At the rMS-RPBEl level, Zn2AuCaSi [I4mm] shows a density of states within about 0.2 eV of the Fermi level of 0.307 states/eV per atom.

According to DFT-HSE06, VNb3Ta2C3 [P3m1] has a density of states within about 0.2 eV of the Fermi level of 0.235 states/eV per atom.

At the DFT-PBEsol level, NiPdP [P-62m] (at the lattice parameters of PdNiAs) shows a density of states within about 0.2 eV of the Fermi level of 0.693 states/eV per atom.

According to mBEEF, In2N [P63mc] (at the lattice parameters of Sc2N) has a density of states within about 0.2 eV of the Fermi level of 0.215 states/eV per atom.

At the DFT-PBEsol level, rhombohedral Sb [R-3m] (-1% biaxial strain in the (11-20) plane) (remark: doubtful: the k-mesh, or the interpolation on it, may be too coarse) shows a density of states within about 0.2 eV of the Fermi level of 0.083 states/eV per atom.

At the DFT-HSE06 level, Au3V [I4/mmm] (remark: not the ground state) shows a density of states within about 0.2 eV of the Fermi level of 0.328 states/eV per atom, a spin polarisation near the Fermi level of -1.07 % and a largest spin moment on one atom of 2.574 μB.

At the DFT-PBEsol level, AuRhSr2N [P4/mmm] shows a density of states within about 0.2 eV of the Fermi level of 0.411 states/eV per atom, a shear modulus (Hill average) of 39.02 GPa, a Young's modulus (Hill average) of 100.1 GPa, an elastic constant C11 of 119.8 GPa, an elastic constant C12 of 26.60 GPa and an elastic constant C13 of 38.04 GPa.

According to vdW-DF-cx, Sn3SiGe4 [R3m] has a density of states within about 0.2 eV of the Fermi level of 0.135 states/eV per atom.

According to SCAN, Li3Tl [Fm-3m] (at 3 GPa) has a density of states within about 0.2 eV of the Fermi level of 0.340 states/eV per atom and a mean Fermi velocity of 9.413 10⁵ m/s.

At the DFT-r2SCAN level, CsZn4BiAs2 [P4/mmm] (at 1.5 GPa) shows a density of states within about 0.2 eV of the Fermi level of 0.076 states/eV per atom.

According to mBEEF, PdNiZr4 [I422] has a density of states within about 0.2 eV of the Fermi level of 1.050 states/eV per atom.

According to DFT (LDA), AlCuCo [I4mm] (uniaxial strain ε = -3.6% along [110]) has a density of states within about 0.2 eV of the Fermi level of 0.567 states/eV per atom and a mean Fermi velocity of 3.482 10⁵ m/s.

At the DFT-HSE06 level, AuMgAs [P63mc] shows a density of states within about 0.2 eV of the Fermi level of 0.092 states/eV per atom.

At the DFT-r2SCAN level, Si4C3Ge [P-43m] (+1% biaxial strain parallel to (001)) shows a density of states within about 0.2 eV of the Fermi level of 0.107 states/eV per atom, an energy relative to the unstrained cell of 2.463 meV/atom and a mean in-plane stress, positive in tension of 3.167 GPa.

At the r²SCAN+D3(BJ) level, GaS [P63/mmc] shows a density of states within about 0.2 eV of the Fermi level of 0.265 states/eV per atom, a mean Fermi velocity of 8.816 10⁵ m/s and an energy relative to the R3m structure of 370.1 meV/atom.

According to rVV10, Ca2HfTaSb4 [P2/m] has a density of states within about 0.2 eV of the Fermi level of 0.522 states/eV per atom.

According to AM05, V3B4 [Immm] has a density of states within about 0.2 eV of the Fermi level of 0.408 states/eV per atom.

According to WC, MgBa2SbO6 [Fm-3m] has a density of states within about 0.2 eV of the Fermi level of 0.755 states/eV per atom.

At the DFT-r2SCAN level, SnSiGe2 [R3m] (-3% biaxial strain in the (0001) plane) shows a density of states within about 0.2 eV of the Fermi level of 0.050 states/eV per atom, an energy relative to the unstrained cell of 23.44 meV/atom and a mean in-plane stress, positive in tension of -5.144 GPa.

According to DFT-PBEsol, Rh2FeZr3 [P4/mmm] has a density of states within about 0.2 eV of the Fermi level of 0.883 states/eV per atom, a spin polarisation near the Fermi level of 10.44 % and a largest spin moment on one atom of 1.024 μB.

According to WC, Ga3PdIr2 [P4/mmm] has a density of states within about 0.2 eV of the Fermi level of 0.260 states/eV per atom.

At the DFT-HSE06 level, ZnAu2CaSr [Imm2] (uniaxial strain ε = +1% along [001]) shows a density of states within about 0.2 eV of the Fermi level of 0.369 states/eV per atom, an energy relative to the unstrained cell of 0.461 meV/atom and a uniaxial stress, positive in tension of 0.643 GPa.

At the HISS level, CdPt2Sc [I-4m2] (at the lattice parameters of ScPt2In) shows a density of states within about 0.2 eV of the Fermi level of 0.296 states/eV per atom and a mean Fermi velocity of 6.978 10⁵ m/s.

At the DFT-HSE06 level, NiNb [P4/nmm] shows a density of states within about 0.2 eV of the Fermi level of 0.476 states/eV per atom, a mean Fermi velocity of 4.893 10⁵ m/s, a shear modulus (Hill average) of 75.59 GPa, a Young's modulus (Hill average) of 202.5 GPa, an elastic constant C11 of 274.9 GPa and an elastic constant C12 of 188.4 GPa. In experiments on NiNb (amorphous), the Young's modulus is 132 GPa (298 K).